Simulation summary

## Ta substituting for Ti at the (131) twin boundary in C54 TiSi2, one solute atom per 0.73 nm², with a the shortest axis and c the longest
RPBE results
remark: not checked against measurements
segregation energy from a substitutional site in bulk TiSi2 (negative if bound) (most stable site): 0.06 eV